Simulation summary

- monoclinic Ti4NbMo3Fe4 (#10): r2SCAN meta-GGA min. Fe–1NN distance 2.438 Å, d_max from Fe to its first coordination shell 3.040 Å
- Fe2Pd2Ni3 (C2/m): GGA-PBEsol min. Fe–1NN distance 2.494 Å, d_max from Fe to its first coordination shell 2.679 Å